Calculated properties

Zn at the Mo(110)/β-Si3N4(0001) coincidence interface, solute coverage 1 atom per 1.05 nm², 15:2 coincidence cell, 19.5° rotation, Si3N4 strained 3.6% and 1.5% by r²SCAN (remark: not checked against measurements; an idealized interface, with no sites tried inside the Si3N4; the fracture surfaces are metastable; the parted face has a broken bond, near which the guest sits; includes a transfer of charge that parted faces wouldn't have) → free-surface segregation energy from a substitutional site in bulk Mo (negative if bound) (solute on the Si3N4 fracture surface) -2.36 eV